Calculated properties

o-hafnium oxide [Pca21], (010) facet, 5.1 Å thick film / rSCAN / IP 7.61 eV